Computed values

transition-state theory on optB88-vdW//r2SCAN+rVV10 (no better than guessing on published processes) gives the initial uptake of HfCl4 after the inhibitor diethyl disulfide (100 Pa; a layer with a one-molecule gap in each cell wherever it stays) on bare W(110) versus amorphous SiO2 with 4.1 OH per nm² (precursor at 10 Pa) (remark: r2SCAN+rVV10 missed its lab check on sticking probabilities; first steps on ideal surfaces, not a film's selectivity; one patch of a glass that a learned potential made; the slab has a lower form; this approach missed its lab check on selectivity; uptake on W(110) is rough) a log10 of the uptake rate on W(110) over that on SiO2 (150 °C) of 0.0, a log10 of the uptake rate on W(110) over that on SiO2 (250 °C) of 0.0 and a log10 of the uptake rate on W(110) over that on SiO2 (350 °C) of -0.7.